Simulation summary

Task: estimate the one-shot HSE06 on r2SCAN+rVV10 orbitals and geometries result for a free-standing (010) film of 2 cation layers cut from polar orthorhombic (Pca21) Hf0.5Zr0.5O2 (polar axis c, Hf and Zr in alternate planes, with 2 H2O taken up on each face per 27 Å² cell) (remark: the same calculation in r2SCAN+rVV10 missed its lab check).
Answer: E$_{surf}$ (mean of both faces, relative to the crystal and free H2O at 0 K) -0.1 J/m2